rhombohedral TaWN3 (space group R3m)
functional: r2SCAN meta-GGA
formation energy from the elements: -0.46 eV per atom

cubic Sc4P3 (space group I-43d)
functional: r2SCAN meta-GGA
bulk elastic modulus: 105 GPa

monoclinic V2OF8 (space group Cc)
functional: r²SCAN+U+rVV10
crystal density: 3.37 g/cc
E_hull (compound itself excluded from the hull): -1 meV atom⁻¹

monoclinic Na2ZnO2 (space group P21/c)
functional: G0W0 with spin-orbit coupling
calculated energy gap: 3.98 eV

monoclinic TiVO4(OH) (space group P21/c), (1 0 0)-oriented surface
functional: r²SCAN+U
E_vac − E_VBM: 8.12 eV

Cs2Ba2SrO4 (space group R-3m)
functional: G0W0@r²SCAN
calculated G0W0 band gap: 3.15 eV

cubic Li2MgNi3O8(1 0 0) surface (space group P4332), on: anion
functional: r2SCAN meta-GGA
H adsorption energy at an anion site: -2.71 eV

L10 NiCu (space group P4/mmm)
functional: r2SCAN meta-GGA
net magnetization: 0.18 μB per atom